Calculated properties

Within hybrid DFT (HSE06), rutile manganous fluoride is found to have a band gap narrowing due to parallel spin alignment (HSE06) of 1.16 eV and a HSE06 band gap in the ferromagnetic state of 3.65 eV.